When NbCo [Pm3̄m, no. 221] is calculated with DFT (PBEsol), the ρ is 8.973 g/cm³, the average distance from each atom to its closest neighbor is 2.633 Å, the a-axis lattice constant is 3.040 Å and the avg. NN distance at the Nb site (8 neighbors) is 2.633 Å. When LiBeAs [P4/nmm, no. 129] is calculated with WC, the directional harmonic mean hole mass ⟨1/m_h*⟩⁻¹ is 0.281 m_0.